Computed values

1. AlInCu<sub>2</sub>Te<sub>4</sub> [I-4, #82]: r²SCAN+rVV10 and r²SCAN strongest Raman line 134 cm-1, strongest Raman line percent of area 63, strongest Raman line efficiency 17000 ×10⁻⁹ per cm per sr, total Raman efficiency 27000 ×10⁻⁹ per cm per sr, mean electronic permittivity 9.87
2. Ba<sub>3</sub>Pb<sub>2</sub>B<sub>3</sub>O<sub>9</sub>Cl [C222<sub>1</sub>, #20]: r2SCAN strongest Raman line 200 cm-1, strongest Raman line percent of area 18, strongest Raman line efficiency 89 ×10⁻⁹ per cm per sr, total Raman efficiency 480 ×10⁻⁹ per cm per sr, mean electronic permittivity 3.57
3. Y<sub>6</sub>Sr<sub>2</sub>BaO<sub>12</sub> [P-6, #174]: r2SCAN strongest Raman line 152 cm-1, strongest Raman line percent of area 21, strongest Raman line efficiency 55 ×10⁻⁹ per cm per sr, total Raman efficiency 260 ×10⁻⁹ per cm per sr, mean electronic permittivity 3.91
4. LiN3 [C2/m]: r2SCAN strongest Raman line 115 cm-1, strongest Raman line percent of area 45, strongest Raman line efficiency 410 ×10⁻⁹ per cm per sr, total Raman efficiency 930 ×10⁻⁹ per cm per sr, mean electronic permittivity 2.76
5. LiC<sub>5</sub>H<sub>3</sub>O<sub>4</sub>N<sub>2</sub>·H<sub>2</sub>O [P1, #1]: r²SCAN+rVV10 and r²SCAN strongest Raman line 93 cm-1, strongest Raman line percent of area 19, strongest Raman line efficiency 140 ×10⁻⁹ per cm per sr, total Raman efficiency 760 ×10⁻⁹ per cm per sr, mean electronic permittivity 2.69
6. matlockite-type BaHBr: r²SCAN+rVV10 and r²SCAN strongest Raman line 783 cm-1, strongest Raman line percent of area 45, strongest Raman line efficiency 160 ×10⁻⁹ per cm per sr, total Raman efficiency 350 ×10⁻⁹ per cm per sr, mean electronic permittivity 3.72
7. GeNF [Cmc2<sub>1</sub>, #36]: r²SCAN+rVV10 and r²SCAN strongest Raman line 209 cm-1, strongest Raman line percent of area 40, strongest Raman line efficiency 150 ×10⁻⁹ per cm per sr, total Raman efficiency 370 ×10⁻⁹ per cm per sr, mean electronic permittivity 3.37
8. SrBeO<sub>4</sub>H<sub>4</sub> [I4<sub>1</sub>/acd, #142]: r2SCAN strongest Raman line 3803 cm-1, strongest Raman line percent of area 38, strongest Raman line efficiency 70 ×10⁻⁹ per cm per sr, total Raman efficiency 180 ×10⁻⁹ per cm per sr, mean electronic permittivity 2.48